Simulation summary

| formula | space group | case | functional | remark | result |
|---|---|---|---|---|---|
| BrClCuO$_{2}$Sr$_{2}$ | No. 107 | K on the Sr site (KSr) (site 1 of 2), 1-in-10 replacement | DFT (r2SCAN) | - | substitutional energy 3.33 eV |
| Hf2NiSi2 | P4/mbm | neutral Ni vacancy, 30-atom cell | DFT-PBEsol | - | density of states N(E) averaged over approximately E$_{F}$ ± 0.4 eV 0.408 states/eV per atom |
| CdHg$_{5}$STe$_{5}$ | No. 8 | neutral Te on the Hg site (TeHg) (site 2 of 5), 36-atom host supercell | hybrid DFT (HSE06) | - | computed widest gap in the density of states around E$_{F}$ 0.524 eV; computed gap between the highest occupied and lowest unoccupied levels 0.524 eV |
| CsC2N5 | C2/c | - | DFT (r2SCAN) | - | formation energy 0.02 eV atom⁻¹ |
| Mg$_{4}$N$_{8}$Ta$_{3}$Ti | No. 166 | neutral Ta-site vacancy (VTa), 32-atom supercell, referenced to the pure elements | DFT (r2SCAN) | - | defect formation energy 4.31 eV |
| AlFeIrNb(110) surface | No. 216 | d$_{slab}$ = 4.3 Å | DFT-PBEsol | - | surface energy γ 2.26 J/m2 |
| Zr2Pt3Si4 | Cmce | (110) surface, 10.1 Å film | r²SCAN+SOC | doubtful: it includes the strain energy of another functional's geometry | surface energy γ 1.44 J/m2 |
| zircon-type lutetium vanadate | - | Cd on the Lu site (Cd$_{Lu}$), 1-in-8 replacement | DFT (r2SCAN) | - | substitutional energy 9.39 eV |